Computed values

LaSb₅O₁₂ in R3̄m, substitutional N on the O site (N_O), site multiplicity 18, Wyckoff letter h, frac. coords 0.13 0.87 0.72 by r2SCAN with HSE06 band edges → zero phonon line (electron capture at charge 0) 2.61 eV, relaxation energy (electron capture at charge 0) 0.96 eV, mean phonon energy (electron capture at charge 0) 51 meV, lower bound on the Huang Rhys factor (electron capture at charge 0) 18.9, classical barrier to nonradiative capture (electron capture at charge 0) 0.72 eV, emission peak if radiative (electron capture at charge 0) 1.65 eV
Ag2Ta4O11 in R-3c, Ti on Ta's site, site 18e at 0.36 0 0.25 by r2SCAN with HSE06 band edges (remark: further charges may be stable) → transition level above valence band (0/-1) 0.88 eV, transition level below conduction band (0/-1) 3.25 eV